| Formula | Symmetry | System | Functional | Theoretical VBM–CBM gap [eV] | experimental value |
|---|---|---|---|---|---|
| Hf3Zr3N4O6 | Cm | +2.25% shear strain between [001] and [100] | TPSS | 2.8 | - |
| ordered Hf0.2Zr0.8N | No. 166 | -2% biaxial strain in the (0001) plane | LDA | 0.0 | - |
| Ti2Fe4PbC | R-3m | - | PBE | 0.0 | - |
| ordered Si0.5Ge0.5 | No. 119 | on the lattice of SiSn | revPBE | 0.0 | Si0.5Ge0.5 (alloy, amorphous): optical gap = 1.43 eV (film, hydrogenated a-Si,Ge:H, about 50 at.% Ge, magnetron sputtered, Tauc plot) |
| MnSi (manganese monosilicide) | No. 198 | on the lattice of RhSi | LDA | 0.0 | unstrained MnSi (P213): band gap = 0 eV (a metal, no gap) |
| CoGa | R-3m | - | PBE | 0.0 | - |
| NbS2 | - | sheet, on the lattice of VS2 | LDA | 0.0 | - |
| GeTiO4 | No. 149 | - | HSEsol | 5.7 | - |
| Hf2TiSnS8 | - | freestanding sheet, +1.5% uniaxial strain in its plane, at right angles to a shortest lattice vector | PBEsol | 0.6 | - |
| W3TaS2Se6 | Pm | - | PBE+D3(BJ) | 0.0 | - |
| SbAlPAs | No. 31 | - | B3LYP | 0.0 | - |
| YAl3Ga2N6 | P3m1 | -1.2% biaxial strain in the (0001) plane | PBE | 0.5 | - |
| ZrCoH2 | No. 65 | - | TPSS | 0.0 | - |
| AlAsO4 (aluminum arsenate) | No. 82 | - | GW (G₀W₀@PBE) | 7.7 | - |
| Sc2BN3 | P63mc | - | PBEsol | 2.2 | - |
| TiReTe4 | No. 187 | at 0.5 GPa | HSEsol | 0.0 | - |